B₄Os₃RhSr (#3), (10-1) surface plane by DFT-r2SCAN → electron work function 2.55 eV
CuNi₅S₄ (#5) by DFT-PBEsol → shear modulus μ 56 GPa, Young modulus 148 GPa